[GGA-PBEsol] ordered W₀.₁₂₅Mo₀.₈₇₅ [R3̄m, rhombohedral]: mean density of states in a window of roughly ±0.4 eV centred on E_F = 0.657 states/eV per atom
[r²SCAN] CoTiSi [P6̄2m, hexagonal], Ti-site Ag (Ag_Ti), 1 in every 9 substituted (remark: doubtful: the average over energy may be far from the value at the Fermi level itself, and can even change the other way): mean density of states in a window of roughly ±0.4 eV centred on E_F = 0.650 states/eV per atom
[GGA-PBEsol] InCd₃ScO₆ [R3m, rhombohedral], Cd-site Au (Au_Cd) (site 2 of 3), 1 in every 12 substituted (remark: doubtful: the cell isn't fully relaxed): total spin moment per cell = 0.333 μB, maximum local spin moment = 0.085 μB
[r2SCAN+D3(BJ)-ATM] Ga₂Se₂Te [I4₁md, tetragonal], Ga-site Ge (Ge_Ga), 1 in every 16 substituted: calculated largest spacing between adjacent energy levels near the Fermi level = 0.760 eV, calculated E_gap (HOMO-LUMO) = 0.353 eV
[r²SCAN] Al₄Y₅La(110) surface [P4/mmm, tetragonal], slab thickness = 10.0 Å: workfunction = 3.3 eV
[rVV10] RhBr3 [C2/m], sheet, 2 layers: calculated smallest valence-to-conduction band gap at the same k-point = 1.214 eV
[SevenNet-l3i5 (machine-learned potential)] WCrInScO₈ [P3m1, trigonal]: Γ-point frequency of the computational cell's topmost phonon branch = 971.6 1/cm
[HSE06] Zn₂AuPd₆ [Fmmm, orthorhombic]: calculated energy band gap = 0.0 eV